{"formula": "WAlLaO₆", "sg": "P312", "case": "hole-type charge carriers", "xc": "HSE06+SOC", "S at carrier concentration 1e+18 cm⁻³ and T = 300 K [μV K⁻¹]": 703, "S at carrier concentration 1e+19 cm⁻³ and T = 300 K [μV K⁻¹]": 505, "S at carrier concentration 1e+20 cm⁻³ and T = 300 K [μV K⁻¹]": 310, "S at carrier concentration 1e+21 cm⁻³ and T = 300 K [μV K⁻¹]": 139}
{"formula": "ordered Mg₀.₅Cd₀.₂₅Zn₀.₂₅Se", "sg": "I4̄2m", "case": "hole-type charge carriers", "xc": "r2SCAN+SOC", "S at carrier concentration 1e+18 cm⁻³ and T = 300 K [μV K⁻¹]": 553, "S at carrier concentration 1e+19 cm⁻³ and T = 300 K [μV K⁻¹]": 357, "S at carrier concentration 1e+20 cm⁻³ and T = 300 K [μV K⁻¹]": 174, "S at carrier concentration 1e+21 cm⁻³ and T = 300 K [μV K⁻¹]": 60}
{"formula": "ordered AgGa₀.₅Al₀.₅Te₂", "sg": "I4̄", "case": "hole-type charge carriers", "xc": "HSE06+SOC", "S at carrier concentration 1e+18 cm⁻³ and T = 300 K [μV K⁻¹]": 389, "S at carrier concentration 1e+19 cm⁻³ and T = 300 K [μV K⁻¹]": 211, "S at carrier concentration 1e+20 cm⁻³ and T = 300 K [μV K⁻¹]": 102, "S at carrier concentration 1e+21 cm⁻³ and T = 300 K [μV K⁻¹]": 33}
{"formula": "WTa₂Ba₄O₁₂", "sg": "R3m", "case": "n-type carriers", "xc": "HSE06+SOC", "S at carrier concentration 1e+18 cm⁻³ and T = 300 K [μV K⁻¹]": -557, "S at carrier concentration 1e+19 cm⁻³ and T = 300 K [μV K⁻¹]": -359, "S at carrier concentration 1e+20 cm⁻³ and T = 300 K [μV K⁻¹]": -168, "S at carrier concentration 1e+21 cm⁻³ and T = 300 K [μV K⁻¹]": -48}